With DFT-LDA, we obtain for a (010)-oriented GaAg2S3 surface (space group Cc) (d_slab = 6.0 Å) a work function of 6.23 eV.
With DFT (PBEsol), we obtain for a (100)-oriented AlMo surface (space group P4/nmm) (d_slab = 4.8 Å) a work function of 4.19 eV.
With HISS, we obtain for the Ta_Ge defect (site 2 of 3) in IrGe4 (space group P3121) (substituted fraction x = 1/24) a DOS within ~0.4 eV of E_F of 0.147 states/eV per atom.
With PET-MAD-S 1.6+D3(BJ) (machine-learned potential), we obtain for a (100)-oriented Al2GaBN4 surface (space group I-4) (d_slab = 4.2 Å) a surface formation energy of 2.29 J m⁻².
Calculations on CoFe3B4 (space group Cm) with PET-OMat-S (machine-learned potential) yield a cell volume per atom of 7.9 Å³ per atom.
With DFT-LDA, we obtain for a two-dimensional structure of NbHf2Te6 (space group C2/m) (1L nanosheet) (remark: doubtful: it includes the strain energy of another functional's geometry) a formation energy of -0.56 eV per atom.
Calculations on a two-dimensional structure of TaBSe (space group R-3m) (1L nanosheet) with HSE06+D3(BJ) (remark: doubtful: it includes the strain energy of another functional's geometry) yield a formation energy of -0.86 eV per atom.
Calculations on a neutral Sn vacancy (site 2 of 2) in CaSn4Se5 (space group Immm) (30-atom cell, from the pure elements) with DFT-LDA yield an E_form of 0.89 eV.
With HSE06 hybrid DFT, we obtain for ordered Ga0.8Al0.2P0.2Sb0.8 (space group Imm2) a computed widest band gap in the vicinity of the Fermi level of 0.816 eV and a computed highest occupied to lowest unoccupied eigenvalue gap of 0.816 eV.
Calculations on the neutral F_i defect in Y2SrF8 (space group P4/mmm) (supercell of 33 atoms) with HSE06 hybrid DFT yield a computed widest band gap in the vicinity of the Fermi level of 7.970 eV, a computed highest occupied to lowest unoccupied eigenvalue gap of 1.122 eV, a total spin magnetic moment of the cell of 1 Bohr magnetons and a maximum atom-resolved spin moment of 0.833 Bohr magnetons.
With MACE-MPA-0 (machine-learned potential), we obtain for InY2La (space group I-4m2) a formation energy of -0.26 eV per atom.
Calculations on a (101)-oriented Fr2PoCl4Br2 surface (space group I4/mmm) (d_slab = 12.4 Å) with DFT (PBEsol) yield an E_vac − E_CBM of 3.44 eV.
With B1WC, we obtain for the neutral Cu_i defect in PbIn2Br6 (space group R3) (supercell of 36 atoms) a computed widest band gap in the vicinity of the Fermi level of 1.282 eV, a computed highest occupied to lowest unoccupied eigenvalue gap of 1.010 eV, a total spin magnetic moment of the cell of 1 Bohr magnetons and a maximum atom-resolved spin moment of 0.356 Bohr magnetons.
Calculations on NaLiAu2Br4 (space group P2/m) with RS-DDH yield a computed energy gap of 4.81 eV.
With r2SCAN+SOC, we obtain for the Ti_Nb defect in Mo2Nb2C3 (space group C2/m) (substituted fraction x = 1/8) a DOS within ~0.4 eV of E_F of 0.397 states/eV per atom.
Calculations on the (11-20) surface of Ni2CuAl4 (space group R-3m) (6.1 Å film) with DFT (PBEsol) yield a surface formation energy of 1.63 J m⁻².